Calculated properties

Zn2Be3SeTe4 (#160), under uniaxial strain of -0.75% in the [11-20] direction
functional: rev-vdW-DF2
theoretical band-gap energy: 1.15 eV

MnCu8 (I4/mmm), on the lattice of MnPt8
functional: r2SCAN+rVV10
net magnetic moment μ: 0.50 μB per atom